PBEsol predicts that manganese as a solute on the (111) face of Cu [Fm-3m] (manganese adatom in a threefold fcc hollow of the terrace, coverage of one atom per 7.6 Å of step, on unreconstructed vicinal (332) with terraces of width 11.7 Å and close-packed B steps exposing triangular microfacets) has a vertical distance above the unrelaxed terrace plane of 1.85 Å and a nearest Mn–Cu separation of 2.42 Å.

PBEsol gives the solute In on the (0001) surface of Ru [P63/mmc] (unreconstructed, with the B step (close-packed, with a triangular microfacet), on the vicinal (01-19) surface with terraces 10.5 Å wide on average, between A and B steps in turn, one In per 8.1 Å of step, with In as an adatom on the terrace, in an fcc hollow) a vertical distance above the unrelaxed terrace plane of 2.22 Å and a nearest In–Ru separation of 2.77 Å.